[AM05] YSc5S6(010) surface in C2/m, monoclinic, film 11.0 angstroms in thickness: E_vac − EF = 2.68 eV
[optPBE-vdW] Fe3CoRh4As8 in Cm, monoclinic: calculated E_gap = 0.00 eV
[MACE-MPA-0 (machine-learned potential)] AcOCl(100) surface in P4/nmm, tetragonal, film 8.4 angstroms in thickness: E_surf = 0.61 J m⁻²
[MACE-MPA-0 (machine-learned potential)] MoIr2 in Pnma, orthorhombic: volume per atom = 14.8 Å³/atom
[r2SCAN+SOC] Ti2W2C3 in C2/m, monoclinic (remark: doubtful: it includes the strain energy of another functional's geometry): ΔHf = -0.62 eV/atom
[DFT (PBEsol)] SrGd2O4 in Fd-3m, neutral Gd vacancy, 28-atom cell: total magnetization of the cell = 46 Bohr magnetons, max. atomic spin moment ms = 6.819 Bohr magnetons
[DFT-LDA] tetragonal YSi2, As-on-Si substitution, 1 out of 20 (remark: doubtful: it includes the strain energy of another functional's geometry): energy of substitution = 0.18 eV
[GW (G₀W₀@r2SCAN)] Ga2AlPAs2 in Imm2, orthorhombic: calculated lowest direct band-gap energy E_dir = 2.150 eV
[OFR2] BiIn2SbTe6 in Cm, monoclinic, neutral Cu interstitial defect, supercell size: 30 atoms, reference: pure elements (remark: doubtful: it includes the strain energy of another functional's geometry): E_form = 0.43 eV
[hybrid DFT (HSE06)] AlBNP in P3m1, trigonal, Ge-on-B substitution, 1 out of 9: calculated largest eigenvalue gap in the neighborhood of the Fermi level = 1.942 eV, calculated gap between the highest occupied and lowest unoccupied levels = 0.000 eV
[DFT (r2SCAN)] Pd4Ge4Se3S in P1: average distance from Se to its 4 nearest neighbors = 2.540 Å
[r2SCAN+rVV10] Sr2MnO3Cl(100) surface in P4/nmm, tetragonal, film 9.6 angstroms in thickness: E_vac − EF = 3.44 eV